At the DFT-PBEsol level, PbCd4S3Se2 in C2/m (remark: doubtful: the gap is so narrow that the bands may be inverted) shows an electron effective mass of 0.24 electron masses.

At the mBEEF level, BaCaCdSb2 in Cmc21 shows an electron effective mass of 0.30 electron masses.